With HSE06 on r2SCAN geometries, we obtain for an O atom (neighbours Ga at 1.90 Å (which has 3 O), Ga at 1.91 Å (4 O), Ga at 1.93 Å (4 O); 2.35 Å from the defect) at an O vacancy (charge +1; the missing O was bonded to 1 In, 1 Ga and 1 Zn; nearest metals Ga at 1.7 Å, Zn at 1.9 Å, In at 2.3 Å, Ga at 2.8 Å and Ga at 3.3 Å) in low-density amorphous InGaZnO4 (5.53 g/cm³) (remark: a learned potential made the glass; this form is never the stable one in HSE06) an integrated s spin density within the atom's PAW sphere of 0.007 electrons and a p-orbital spin population in the atom's PAW sphere of 0.059 electrons.